First-principles data

According to transition-state theory on rev-vdW-DF2//r2SCAN+rVV10 (no better than guessing on published processes), the initial uptake of bis(2,4-dimethylpentadienyl)ruthenium with no inhibitor on NH2/NH-terminated a-Si3N4 (4.3 and 4.3 nm⁻², respectively) versus OH-terminated a-SiO2 (4.1 nm⁻²) (precursor pressure of 10 Pa) (remark: this method missed its lab check on sticking probabilities; first steps on ideal surfaces, not a film's selectivity; one patch of a glass that a learned potential made; the slab has a lower form; this approach missed its lab check on selectivity; uptake on Si3N4 may be too high; uptake on SiO2 is rough) has a log10 of the Si3N4/SiO2 uptake rate ratio at 150 °C of -1.0 and a log10 of the Si3N4/SiO2 uptake rate ratio at 250 °C of -1.4.